the reaction CHNH2* → NH2* + CH* on Si-terminated MnP-type RhSi(011) (axes b < a < c) | r2SCAN+rVV10//rev-vdW-DF2 (remark: not checked against measurements) | surface reaction energy ΔE, each adsorbate in its own cell -0.20 eV
amorphous MoO₃ with 4.1 OH/nm² (model of the native oxide on Mo), reaction O-H* + MoO2(acac)2 → O-MoO(OH)(acac)2* (MoO2(acac)2 = bis(acetylacetonato)dioxomolybdenum), 1.46 nm² cell | ωB97M-V//r2SCAN+rVV10 (remark: not checked against measurements; one patch of a glass that a learned potential made) | ΔE_r for forming the adsorbed products from the non-interacting reactants -0.52 eV
clean ruthenium (0001) surface, reaction HexSH → C6H13S* + H* (by S-H scission; HexSH = hexanethiol), 1.01 nm² cell | optB88-vdW//r2SCAN+rVV10 (remark: not checked against measurements) | ΔE_r for forming the adsorbed products from the non-interacting reactants -3.25 eV
O–Si bond scission of SiO* to O* + Si* over the Al termination of Al₃Ti(110) | r2SCAN+rVV10//rev-vdW-DF2 (remark: not checked against measurements) | surface reaction energy ΔE, each adsorbate in its own cell -1.00 eV
clean Ge(001)-2×1, reaction Ga (second layer) + Ge (top layer) → Ga (top layer) + Ge (second layer) (direct exchange between the top two layers; the two bonded atoms swap places directly, with no adatom or vacancy to help), 2.56 nm² cell | r2SCAN+rVV10 (remark: not checked against measurements) | net energy change on reaction, ΔE -0.26 eV | reaction energy to the product at the most stable site found -0.42 eV
β-Si3N4(0001) with 6.0 NH2 and 6.0 NH per nm², reaction Hf-N-H* + SiH2Cl2 → Hf-N-SiH2Cl* + HCl (next cycle's ligand exchange; following N-H* + HfCl4 → N-HfCl3* + HCl and then N-HfCl3* + NH3 → N-HfCl2(NH2)* + HCl and then N-HfCl2(NH2)* + NH3 → N-HfCl(NH2)2* + HCl and then N-HfCl(NH2)2* + NH3 → N-Hf(NH2)3* + HCl; the grafted Hf is bonded to one N and two NH2 of the surface), 1.50 nm² cell | ωB97M-V//r2SCAN+rVV10 (remark: not checked against measurements; other bonds change too) | reaction energy from separated reactants to separated products -0.26 eV | E_rxn with the gaseous product still adsorbed, relative to the separated reactants -1.16 eV | desorption energy of the gaseous product 0.91 eV
elementary step cyclo[CH(CH₂CH₃)CH₂CH₂CH₂CH₂CH₂]* → cyclo[C(CH₂CH₃)CH₂CH₂CH₂CH₂CH₂]* + H* on the Mo(111) surface | r2SCAN+rVV10//rev-vdW-DF2 (remark: not checked against measurements) | surface reaction energy ΔE, each adsorbate in its own cell -0.09 eV
the reaction CH2CHC(O)CHCCC* → CH2CC(O)CHCCC* + H* on Ir(211) | RPBE//rev-vdW-DF2 (remark: not checked against measurements) | surface reaction energy ΔE, each adsorbate in its own cell -0.12 eV
Al(111) with 3.6 Br/nm² on the terrace, etch step *AlBr + *Br → AlBr2(g) (the Al is an adatom, and takes Br from the terrace), 1.10 nm² cell | RPBE//r2SCAN+rVV10 (remark: not checked against measurements; another form of the site takes a further ligand with no barrier) | energy of reaction to the adsorbed products, desorption energy not included -0.36 eV
Ni(tmeda)Cl₂* + Al(C₂H₅)₂* → Ni(tmeda)Cl* + Al(C₂H₅)₂Cl* on the Al/Ni-terminated NiAl(110) surface, tmeda: tetramethylethylenediamine | optB88-vdW//rev-vdW-DF2 (remark: this method puts whole depositions too far uphill) | surface reaction energy ΔE, each adsorbate in its own cell -1.14 eV
amorphous Hf2Si2O5N2, reaction Hf-N + NH3 → Hf-NH2 + H-N of one molecule with one Hf-N bond, at one 2.33 Å bond picked as typical, with the attacked Hf bonded to 6 O and 1 N, and the leaving N to 1 Si and 3 Hf at angles of 90°, 101° and 114° to the bond | r2SCAN on r2SCAN+rVV10 geometries (remark: the same calculation in r2SCAN+rVV10 missed its lab check on reaction energies; a learned potential made the glass; other bonds change too; the search is unsure in glasses with a metal; includes a lasting rearrangement of the glass) | energy change on reaction, starting from the free gas and the gas-free glass (negative when favoured) 0.53 eV
hydroxylated α-Al2O3(0001), with 15.3 bridging OH per nm², reaction O-H* + (O)2Hf(NEtMe)2* → (O)3Hf(NEtMe)* + HNEtMe (later ligand exchange; following O-H* + Hf(NEtMe)4 → O-Hf(NEtMe)3* + HNEtMe and then O-H* + O-Hf(NEtMe)3* → (O)2Hf(NEtMe)2* + HNEtMe; the grafted Hf is bonded to two O and one OH of the surface), 1.37 nm² cell | ωB97M-V//r2SCAN+rVV10 (remark: not checked against measurements) | ΔE_rxn (separated products) 0.13 eV | E_rxn, adsorbed final state, no desorption -0.95 eV | desorption energy of the gaseous product 1.08 eV